Computed values

Calculations on the (100) face of Ga1 Nb6 Pt1 (I4/mmm) (thickness t = 11.9 Å) with GGA-PBEsol yield a density of states within about 0.2 eV of the Fermi level of 1.028 states/eV per atom.

Calculations on the (010) surface of PdTeSe (P21/m) (11.7 Å film) with HSE yield a density of states within about 0.2 eV of the Fermi level of 0.339 states/eV per atom.

Calculations on a (100)-oriented slab of Ba1 Co1 Ni1 P2 (thickness ~8 Å, Eu replacing the outermost Ba atoms) with r²SCAN yield a density of states within about 0.2 eV of the Fermi level of 0.554 states/eV per atom, a spin polarisation near the Fermi level of 41.03 % and a largest spin moment on one atom of 6.897 μB.

With WC, we obtain for the (100) face of Al1 Si1 Ta4 (I422) (thickness t = 12.4 Å) a density of states within about 0.2 eV of the Fermi level of 0.769 states/eV per atom.

Calculations on the (10-10) face of Al3 Mg3 Zn1 (P63/m) (thickness t = 13.7 Å) with GGA-PBEsol yield a density of states within about 0.2 eV of the Fermi level of 0.382 states/eV per atom.

With r2SCAN+SOC, we obtain for the (110) face of Ag1 Cu1 La1 Y1 (P4mm) (thickness t = 10.0 Å) a density of states within about 0.2 eV of the Fermi level of 0.871 states/eV per atom.

With HISS, we obtain for the (100) face of Ag1 Au1 Ca1 Pd1 (I-4m2) (thickness t = 8.3 Å) a density of states within about 0.2 eV of the Fermi level of 0.356 states/eV per atom.

Calculations on the (110) surface of Pt2Au (I4/mmm) (7.9 Å film) with BEEF-vdW yield a density of states within about 0.2 eV of the Fermi level of 1.263 states/eV per atom.

With r²SCAN, we obtain for the (010) surface of FeRhS4 (P21/c) (11.0 Å film) (remark: doubtful: the cells may be in different spin or electronic states, so their differences needn't come from the stated change) a density of states within about 0.2 eV of the Fermi level of 0.183 states/eV per atom.

Calculations on the (110) face of Cr1 Rh1 (P4/mmm) (thickness t = 9.2 Å) with DFT-LDA (remark: doubtful) yield a density of states within about 0.2 eV of the Fermi level of 1.591 states/eV per atom, a spin polarisation near the Fermi level of 16.99 % and a largest spin moment on one atom of 2.780 μB.

Calculations on the (100) surface of LaRh2P2 (I4/mmm) (6.2 Å film) with HSE yield a density of states within about 0.2 eV of the Fermi level of 0.465 states/eV per atom.

Calculations on the (010) face of Al4 Cu1 Pd1 Y2 (Amm2) (thickness t = 4.2 Å) with r²SCAN yield a density of states within about 0.2 eV of the Fermi level of 0.637 states/eV per atom.

Calculations on the (11-20) face of Al1 In1 Mg4 Pt2 (P-6m2) (thickness t = 11.2 Å) with HSEsol yield a density of states within about 0.2 eV of the Fermi level of 0.404 states/eV per atom.

Calculations on the (10-10) face of Cu1 La1 Mg1 (P-62m) (thickness t = 13.2 Å) with GGA-PBEsol yield a density of states within about 0.2 eV of the Fermi level of 1.069 states/eV per atom.

Calculations on SrIrPdGa2 (P4/nmm) with DFT-LDA yield a density of states within about 0.2 eV of the Fermi level of 0.505 states/eV per atom.

Calculations on the (110) face of Ga1 In1 Pd2 (P4/mmm) (thickness t = 10.9 Å) with r²SCAN yield a density of states within about 0.2 eV of the Fermi level of 0.330 states/eV per atom.

With r²SCAN, we obtain for a (100)-oriented slab of Ba1 In3 Mg1 (thickness ~7 Å, Tl replacing the outermost In atoms) a density of states within about 0.2 eV of the Fermi level of 0.682 states/eV per atom.

With DFT-LDA, we obtain for the (100) face of N1 Nb2 Zr1 (P4/nmm) (thickness t = 8.2 Å) a density of states within about 0.2 eV of the Fermi level of 0.880 states/eV per atom.

With GGA-PBEsol, we obtain for a (001)-oriented slab of thorium monocarbide (thickness ~8 Å, Y replacing the outermost Th atoms) a density of states within about 0.2 eV of the Fermi level of 0.758 states/eV per atom.

With HSE, we obtain for the (001) face of Ge2 Ni1 Pd2 V1 (P-4m2) (thickness t = 19.9 Å) a density of states within about 0.2 eV of the Fermi level of 0.253 states/eV per atom, a spin polarisation near the Fermi level of -16.04 % and a largest spin moment on one atom of 2.178 μB.

With HSE, we obtain for the (110) surface of Mg5Ag4Cu (P4/mmm) (9.1 Å film) a density of states within about 0.2 eV of the Fermi level of 0.323 states/eV per atom.

With GGA-PBEsol, we obtain for the (110) face of Mo1 Nb2 V1 (F-43m) (thickness t = 4.5 Å) a density of states within about 0.2 eV of the Fermi level of 1.419 states/eV per atom.

Calculations on the (10-10) face of Ni1 Pd2 Te6 (P-31m) (thickness t = 17.9 Å) with HSE yield a density of states within about 0.2 eV of the Fermi level of 0.374 states/eV per atom.

Calculations on the (010) surface of Mg2NiGa3 (Cmcm) (4.2 Å film) with DFT-LDA (remark: doubtful) yield a density of states within about 0.2 eV of the Fermi level of 0.546 states/eV per atom.